Relaxed structures from a DFT study of a vacancy of Zn next to a vacancy of Zn in ZnSe (F-43m)

They can include metastable forms, forms that only their symmetry keeps from distorting, and reference structures, such as a clean host or a free molecule. Many lattices were held, and may come from another functional. Learned potentials proposed many of the starting structures, and made any amorphous part.

A supercell with the defect (108 Se and 106 Zn atoms, charge -2), relaxed in r2SCAN:
214
Lattice="0 16.9995 0 -16.9995 0 0 0 0 16.9995" pbc="T T T"
Zn -0.001 0.003 0.003
Zn -8.502 2.826 0.001
Zn -2.827 2.834 0
Zn -11.339 5.657 0.008
Zn -5.659 5.665 0.007
Zn -0.005 5.675 0
Zn -8.481 8.49 0.03
Zn -5.672 11.318 0.007
Zn -2.847 14.142 0.011
Se -15.584 1.413 1.412
Se -9.93 1.41 1.409
Se -4.25 1.414 1.413
Se -12.762 4.244 1.419
Se -7.088 4.245 1.419
Se -1.416 4.249 1.42
Se -15.583 7.088 1.415
Se -9.924 7.077 1.426
Se -4.249 7.079 1.428
Se -12.761 9.914 1.409
Se -7.085 9.914 1.447
Se -1.406 9.912 1.407
Se -15.588 12.737 1.423
Se -9.943 12.742 1.401
Se -4.251 12.736 1.426
Se -12.768 15.566 1.397
Se -7.09 15.579 1.407
Se -1.413 15.573 1.407
Zn -8.503 0.001 2.826
Zn -2.827 0.001 2.834
Zn -16.996 2.848 2.847
Zn -11.344 2.835 2.835
Zn -5.658 2.841 2.84
Zn -8.499 5.67 2.845
Zn -11.352 8.495 2.841
Zn -8.532 11.326 2.847
Zn -11.353 14.152 2.834
Zn -5.664 14.163 2.83
Zn -14.176 16.987 2.838
Zn -14.177 5.674 2.852
Zn -2.811 5.687 2.862
Zn -5.648 8.501 2.863
Zn -0.001 8.499 2.865
Zn -14.184 11.304 2.859
Zn -2.813 11.323 2.854
Zn -0.01 14.154 2.85
Se -12.762 1.419 4.244
Se -7.089 1.42 4.244
Se -1.417 1.421 4.248
Se -7.084 12.742 4.23
Se -9.927 15.584 4.234
Se -4.251 15.585 4.241
Se -15.595 4.266 4.265
Se -9.926 4.252 4.251
Se -4.248 4.256 4.255
Se -12.766 7.098 4.263
Se -7.087 7.082 4.261
Se -1.411 7.092 4.277
Se -15.591 9.917 4.273
Se -9.95 9.918 4.271
Se -4.225 9.906 4.262
Se -12.765 12.745 4.26
Se -1.406 12.745 4.264
Se -15.583 15.575 4.257
Zn -8.486 14.169 5.638
Zn -11.34 0.008 5.657
Zn -5.659 0.007 5.664
Zn -0.005 0 5.675
Zn -8.499 2.845 5.669
Zn -14.177 2.852 5.674
Zn -2.811 2.862 5.686
Zn -11.358 5.671 5.671
Zn -5.638 5.693 5.692
Zn -14.254 8.431 5.741
Zn -8.509 8.502 5.679
Zn -11.392 11.313 5.715
Zn -5.644 11.331 5.66
Zn -14.197 14.132 5.704
Zn -2.843 14.15 5.674
Zn -16.931 5.755 5.756
Zn -2.739 8.589 5.768
Zn -0.071 11.262 5.757
Se -9.884 12.739 7.046
Se -15.583 1.415 7.088
Se -9.924 1.427 7.077
Se -4.249 1.43 7.077
Se -12.766 4.263 7.097
Se -7.087 4.262 7.081
Se -1.411 4.277 7.092
Se -9.944 7.093 7.093
Se -4.215 7.087 7.086
Se -12.831 9.932 7.144
Se -7.065 9.905 7.072
Se -15.598 12.738 7.121
Se -4.253 12.743 7.08
Se -12.746 15.589 7.068
Se -7.089 15.593 7.069
Se -1.424 15.587 7.071
Se -15.681 7.2 7.202
Se -1.32 9.852 7.207
Zn -14.254 5.74 8.432
Zn -11.243 14.219 8.431
Zn -8.482 0.03 8.49
Zn -11.352 2.841 8.496
Zn -5.648 2.864 8.501
Zn -0.001 2.865 8.499
Zn -8.509 5.679 8.502
Zn -11.381 8.512 8.513
Zn -5.61 8.507 8.506
Zn -8.471 11.327 8.486
Zn -2.724 11.33 8.482
Zn -0.11 14.091 8.543
Zn -5.654 14.161 8.474
Zn -14.184 16.978 8.504
Zn -2.832 16.996 8.49
Zn -2.738 5.768 8.589
Zn -14.177 11.397 8.635
Se -1.317 7.208 9.849
Se -12.761 1.409 9.914
Se -7.085 1.449 9.913
Se -1.406 1.407 9.911
Se -15.59 4.273 9.917
Se -9.95 4.272 9.917
Se -4.224 4.262 9.905
Se -12.831 7.144 9.932
Se -7.065 7.073 9.905
Se -9.878 9.894 9.894
Se -4.219 9.914 9.911
Se -7.072 12.749 9.908
Se -12.568 12.781 9.855
Se -15.577 15.531 9.905
Se -9.882 15.611 9.911
Se -4.271 15.598 9.904
Se -1.384 12.677 9.97
Se -15.56 10.5 10.501
Zn -14.118 14.04 11.227
Zn -2.845 14.062 11.207
Zn -5.672 0.008 11.318
Zn -8.532 2.847 11.326
Zn -14.183 2.859 11.305
Zn -2.812 2.854 11.322
Zn -11.391 5.715 11.314
Zn -5.643 5.661 11.33
Zn -0.07 5.757 11.261
Zn -8.471 8.487 11.327
Zn -2.722 8.484 11.327
Zn -11.253 11.323 11.322
Zn -5.631 11.304 11.303
Zn -8.476 14.165 11.319
Zn -16.96 16.988 11.299
Zn -11.361 16.972 11.321
Zn -14.176 8.635 11.398
Se -15.477 12.224 12.224
Se -15.587 1.424 12.737
Se -9.943 1.402 12.741
Se -4.25 1.427 12.735
Se -7.082 4.231 12.741
Se -12.764 4.26 12.744
Se -1.405 4.265 12.743
Se -9.884 7.046 12.739
Se -15.597 7.121 12.738
Se -4.25 7.082 12.74
Se -7.072 9.908 12.748
Se -1.38 9.972 12.675
Se -4.262 12.745 12.744
Se -12.795 15.518 12.717
Se -1.461 15.583 12.678
Se -12.568 9.856 12.781
Se -9.879 12.759 12.759
Se -7.079 15.593 12.752
Zn -14.118 11.226 14.041
Zn -2.846 0.011 14.142
Zn -14.196 5.703 14.133
Zn -2.842 5.675 14.149
Zn -0.109 8.544 14.091
Zn -2.844 11.207 14.06
Zn -11.342 14.149 14.149
Zn -14.17 16.996 14.11
Zn -11.352 2.834 14.153
Zn -5.663 2.831 14.162
Zn -0.009 2.851 14.154
Zn -8.484 5.639 14.168
Zn -11.242 8.431 14.219
Zn -5.654 8.474 14.16
Zn -8.475 11.319 14.165
Zn -5.659 14.152 14.152
Zn -8.513 16.996 14.159
Zn -0.339 14.394 14.395
Se -15.577 9.905 15.531
Se -12.795 12.717 15.517
Se -12.768 1.397 15.565
Se -7.089 1.408 15.578
Se -1.413 1.409 15.572
Se -9.926 4.235 15.583
Se -4.251 4.242 15.584
Se -15.583 4.258 15.574
Se -12.745 7.069 15.588
Se -7.088 7.07 15.591
Se -1.423 7.072 15.586
Se -9.882 9.912 15.611
Se -4.27 9.905 15.596
Se -1.462 12.678 15.583
Se -7.079 12.752 15.592
Se -15.579 15.554 15.553
Se -9.933 15.573 15.572
Se -4.242 15.579 15.578
Zn -14.175 2.838 16.987
Zn -14.183 8.504 16.978
Zn -2.832 8.491 16.995
Zn -16.961 11.299 16.988
Zn -11.361 11.321 16.972
Zn -14.171 14.11 16.996
Zn -8.513 14.159 16.996
Zn -11.345 16.99 16.99
Zn -5.666 16.994 16.994
